* CsRb6Na5O12 [Pmm2]: PBE+D3 (remark: doubtful: the cell and its end members may not have kept one structure) mixing energy relative to CsRbO2 and RbNaO2 in the Pmmn structure 22.38 meV atom⁻¹
* CsRb3Na2O6 [Pmm2]: MACE-MPA-0 (machine-learned potential) (remark: doubtful: the cell and its end members may not have kept one structure) mixing energy relative to CsRbO2 and RbNaO2 in the Pmmn structure 22.22 meV atom⁻¹